Simulation summary

optB86b-vdW run on BaIrSiO6 (space group P312), -2% uniaxial strain along [11-20] finished: magnetic moment per atom = 0.16 μB/atom
r2SCAN meta-GGA run on PdNi (space group R-3m, No. 166), lattice fixed to that of NiCu finished: magnetic moment per atom = 0.51 μB/atom
HLE17 run on V3WS8 (space group P-6m2, No. 187) finished: magnetic moment per atom = 0.25 μB/atom
GGA-PBEsol run on WCrCl4F2 (space group P-1, No. 2) finished: magnetic moment per atom = 0.22 μB/atom
HSE06 hybrid DFT run on Cu4NiRh2 (space group I4/mmm, No. 139) (remark: doubtful: the cell isn't fully relaxed) finished: magnetic moment per atom = 0.30 μB/atom
GGA-PBEsol run on VO2 (space group P63/mmc) finished: magnetic moment per atom = 0.20 μB/atom
AM05 run on hexagonal Mn3Ge, uniaxial strain ∥ [0001]: -2.25% finished: magnetic moment per atom = 2.15 μB/atom; vs expt.: unstrained Mn3Ge (D0_22, I4/mmm): saturation moment per atom = 0.23 μB (298 K, composition Mn3.4Ge)
r2SCAN+rVV10 run on Fe2Co3Pd (space group P4mm), on the lattice of Fe2Co3Ni finished: magnetic moment per atom = 1.86 μB/atom
rVV10 run on Fe4YMg (space group F-43m, No. 216) finished: magnetic moment per atom = 1.24 μB/atom
HSE06 hybrid DFT run on Ir2CaO6 (space group P-31m, No. 162) finished: magnetic moment per atom = 0.44 μB/atom
HSE06 hybrid DFT run on PdNi5V2 (space group I4/mmm, No. 139) finished: magnetic moment per atom = 0.32 μB/atom
SCAN run on ZnNi2V (space group P4/mmm, No. 123), lattice fixed to that of VRu2Zn finished: magnetic moment per atom = 0.66 μB/atom